## Cu₂Pd₆Ge (10-10) surface [P-62m], film 18.8 angstroms in thickness
r2SCAN+D3(BJ)+SOC results
remark: doubtful: it includes the strain energy of another functional's geometry
surface energy: 1.98 J/m²

## TiWC₂ [Pmm2]
r²SCAN results
density of states within about 0.4 eV of the Fermi level: 0.694 states/eV per atom

## IrKS₂ (11-20) surface [R3m], film 5.5 angstroms in thickness
r²SCAN results
surface energy: 0.95 J/m²

## La2Y4Sn3O2 [I4/mmm]
PBEsol results
elastic constant C33: 135.2 GPa
elastic constant C44: 33.41 GPa
Poisson's ratio (Hill average): 0.263
longitudinal speed of sound in a polycrystal: 4.631 km/s
transverse speed of sound in a polycrystal: 2.627 km/s
elastic Debye temperature: 297.8 K

## RuMoGe₄ (1 0 0) surface [P2₁/m], film 18.9 angstroms in thickness
PBEsol results
work function: 4.61 eV

## SrYAgIn [I-4m2]
PBEsol results
lattice constant a: 5.346 Å
lattice constant c: 7.542 Å
density: 6.152 g/cm³
mean distance to the nearest neighbour: 3.271 Å
mean distance from Sr to its 8 nearest neighbours: 3.271 Å

## Mo₂V [I4/mmm], neutral Mo vacancy, 27-atom supercell
r2SCAN+SOC results
density of states within about 0.4 eV of the Fermi level: 0.714 states/eV per atom

## Nb₃LiO₈ [Cmcm], Pb at the Li position, on 1 of 4 sublattice sites
PBEsol results
remark: doubtful
lattice constant b: 20.52 Å

## Al₆CuCo [Pmmm]
AM05 results
density of states within about 0.4 eV of the Fermi level: 0.453 states/eV per atom

## beta-Mn-type Al₂Mo₃C, Cr at the Mo position, on 1 of 12 sublattice sites
rev-vdW-DF2 results
remark: doubtful: it includes the strain energy of another functional's geometry
substitution energy: 0.13 eV

## YLaO₂, slab cut parallel to the (11-20) plane, thickness: approx. 13 Å, indexing: ordered cell
rMS-RPBEl results
calculated band gap: 0.00 eV

## D024 Pt₃Ti [P6₃/mmc], Si at the Pt position (site 2 of 2), on 1 of 24 sublattice sites
HSE06 results
substitution energy: 0.78 eV